| Crystal | Symmetry | System | Theory | Result |
|---|---|---|---|---|
| Cd2AsBr | Pmc21, orthorhombic | - | r2SCAN+rVV10 | volume 29.6 Å³/atom |
| TaVTc2 | Fm-3m | - | r2SCAN | mean ε2 of the transitions between bands from 800 to 2500 nm 49.7; mean absorption of a small sphere in water from 700 to 1350 nm 2.6 μm² per μm³; mean absorption of a small sphere in water from 400 to 700 nm 8.3 μm² per μm³ |
| RuRh3Al4(211) surface | Im-3m, cubic | - | r2SCAN | surface energy 2.66 J/m2 |
| hexagonal GeSb2Te4 | R-3m, rhombohedral | carriers: holes, per-atom: 0.05 | r2SCAN | superconducting temperature with 0.05 holes per atom in r2SCAN 0.6 K; superconducting temperature by anisotropic theory with 0.05 holes per atom in r2SCAN 0.7 K; electron-phonon coupling λ with 0.05 holes per atom in r2SCAN 0.46; logarithmic mean energy of the phonons that couple with 0.05 holes per atom in r2SCAN 7.5 meV |
| WAs2Te2 | R3m, rhombohedral | - | TASK | calculated excess of the least direct gap over the band gap in TASK 0.28 eV |
| Na2Ag4PbBr4Cl4 | I4/mmm | - | r2SCAN+rVV10 | volume 24.6 Å³/atom |
| GaAl4 | I4/m, tetragonal | - | r2SCAN | density 3.66 g/cm³; energy above competing phases 45 meV/atom; cohesive energy 3.40 eV/atom; states at Fermi level 0.36 per eV per atom |
| Ra2Ge | Pnma | - | r2SCAN | calculated band gap 0.00 eV |